Compound	Space group	Method	Formation enthalpy [eV/atom]
rhombohedral nitrogen trifluoride (NF₃)	R3m, rhombohedral	rev-vdW-DF2	-0.53
orthorhombic TiNb₅SnTe	Pmm2, orthorhombic	r2SCAN+rVV10	-0.31
Na2Ca2Bi3	I213	DFT-r2SCAN	-0.60
cubic TiMo₂Al	Fm-3m, cubic	DFT-r2SCAN	0.03
tetragonal BaSnS	P4/nmm, tetragonal	r2SCAN+rVV10	-1.28
Hg2O	Cm	r2SCAN+D4	-0.24
tetragonal DyMg₂Rh₃	I4/mmm, tetragonal	DFT-r2SCAN	-0.66
Th2NbN3	Immm	DFT-r2SCAN	-1.55
orthorhombic RbLuF₄	Pmma, orthorhombic	DFT-r2SCAN	-3.92
trigonal BiSbPo	P3m1, trigonal	r2SCAN+rVV10	0.01
monoclinic ordered Sr₀.₅Ca₀.₅O₂	C2/m, monoclinic	DFT-r2SCAN	-2.08
cubic YZr₃Mn₄Fe₁₆	P-43m, cubic	DFT-r2SCAN	-0.06
cubic TiV₂W	Fm-3m, cubic	DFT-r2SCAN	-0.02
tetragonal ordered PaGe₀.₅Si₂.₅	P4/mmm, tetragonal	DFT-r2SCAN	-0.34
rhombohedral Ba₃AuSn₂₂	R3m, rhombohedral	DFT-r2SCAN	-0.18
triclinic Cd₂In₃GaGe₂N₈	P1, triclinic	DFT-r2SCAN	-0.16